{"formula": "Sc2GaN3", "sg": "P-3m1", "xc": "DFT-PBE", "bulk modulus [GPa]": 202}